Task: estimate the HSE06 result for the (100) face of Ga₂Al₃O₈ (C2/m) (thickness t = 13.5 Å).
Answer: density of states within about 0.2 eV of the Fermi level 0.394 states/eV per atom

Task: estimate the HSE06 result for the (110) face of Pd₂AuZn (Fm-3m) (thickness t = 6.6 Å).
Answer: density of states within about 0.2 eV of the Fermi level 0.205 states/eV per atom

Q: What does HSE06 give for a thin film exposing the (111) face of YbTl₃ (~8 Å thick, outermost Tl replaced by Pt) (remark: doubtful)?
A: The density of states within about 0.2 eV of the Fermi level is 0.354 states/eV per atom.

Q: What does r2SCAN give for PdAgZn2 (Fm-3m)?
A: The density of states within about 0.2 eV of the Fermi level is 0.290 states/eV per atom and the mean Fermi velocity is 12.25 10⁵ m/s.

Q: What does BEEF-vdW give for the (100) face of Ca₆AuZn₅ (Cmmm) (thickness t = 7.7 Å)?
A: The density of states within about 0.2 eV of the Fermi level is 0.916 states/eV per atom.

Q: What does LDA give for the (010) face of Ba₂SrTaO₆ (C2/m) (thickness t = 6.0 Å)?
A: The density of states within about 0.2 eV of the Fermi level is 0.887 states/eV per atom.

Task: estimate the r2SCAN result for the (100) face of Fe₄Pt₂Pd₂Ni (C2/m) (thickness t = 10.7 Å).
Answer: density of states within about 0.2 eV of the Fermi level 0.666 states/eV per atom, spin polarisation near the Fermi level -54.81 % and largest spin moment on one atom 3.318 μB

Q: What does N12 give for the (010) face of Ta₅Co (Cmmm) (thickness t = 13.3 Å)?
A: The density of states within about 0.2 eV of the Fermi level is 1.083 states/eV per atom.

Task: estimate the r2SCAN result for γ-SrRh₂As₂.
Answer: density of states within about 0.2 eV of the Fermi level 0.654 states/eV per atom

Q: What does HSE06 give for the (110) face of Ti₃Ir (Fm-3m) (thickness t = 11.0 Å)?
A: The density of states within about 0.2 eV of the Fermi level is 1.103 states/eV per atom.

Task: estimate the PBEsol result for a thin film exposing the (010) face of Ti₄In (~8 Å slab cut parallel to {001} of the tetragonal parent structure, with Sn occupying the outermost In sites).
Answer: density of states within about 0.2 eV of the Fermi level 1.469 states/eV per atom, spin polarisation near the Fermi level 4.58 % and largest spin moment on one atom 0.385 μB

Q: What does r2SCAN give for Pd3Au3Cu2 (Immm)?
A: The density of states within about 0.2 eV of the Fermi level is 0.266 states/eV per atom.

Task: estimate the GAM result for SnGeSi (Imma).
Answer: density of states within about 0.2 eV of the Fermi level 0.033 states/eV per atom

Task: estimate the r2SCAN result for Mg₂Ir₂Al (Immm).
Answer: density of states within about 0.2 eV of the Fermi level 0.375 states/eV per atom

Q: What does HSE06 give for the (100) face of SrMgGaGe₂ (I-4m2) (thickness t = 8.6 Å)?
A: The density of states within about 0.2 eV of the Fermi level is 0.345 states/eV per atom.

Task: estimate the r2SCAN+SOC result for the (010) face of CaMg₂Rh (Pnma) (thickness t = 11.7 Å) (remark: doubtful).
Answer: density of states within about 0.2 eV of the Fermi level 0.453 states/eV per atom